DFT results

According to r²SCAN, an O atom (bonded to 1 In, 1 Ga and 1 Zn; 3.78 Å from the defect) at an O vacancy (charge +2; the missing O was bonded to 3 In; nearest metals In at 2.2 Å, In at 2.3 Å, In at 2.6 Å, Ga at 3.3 Å and Zn at 3.7 Å) in a-InGaZnO4 (low density, 4.75 g/cc) (remark: such values missed their lab check; a learned potential made the glass; includes a lasting rearrangement of the glass) has a ¹⁷O quadrupole coupling constant (C_Q) of 3.84 MHz and a η_Q of 0.39.